DFT results

| Compound | Functional | Breaking N-Si bond distance at the TS [Å] | Magnitude of the imaginary frequency at the transition state in the rigid-slab approximation [cm⁻¹] | net QTAIM charge on the adsorbate in the transition state [e] | ZPE correction to the forward barrier [eV] |
|---|---|---|---|---|---|
| elementary step SiI$_{2}$N(CH$_{3}$)$_{2}$* + * → N(CH$_{3}$)$_{2}$* + SiI$_{2}$* on Si-terminated Mo$_{5}$Si$_{3}$(110) | rev-vdW-DF2 | 2.81 | 151 | -0.78 | -0.06 |